Calculated properties

Within HISS, Heusler ScCu2Ga(110) surface (Fm-3m) (4.3 Å slab) is found to have a computed E_gap of 0.00 eV.